formula & symmetry & case & theory & result \\
\hline
K$_{2}$CdSnTeSeS$_{2}$ & Cm & - & r2SCANh, of the electrons alone, at long wavelengths & birefringence 0.428; refractive index 2.219 \\
CaTiO3 & R-3 & (11-20) surface & r2SCAN & surface energy 1.0 J/m² \\
WMoS$_{4}$ & P$\bar{6}$m2 & - & r2SCAN+rVV10 & shear modulus 34 GPa; Young's modulus 85 GPa \\
Sr$_{3}$Al$_{2}$O$_{6}$ & R3c & - & HSE06 & net magnetic moment 0.0 μB per atom \\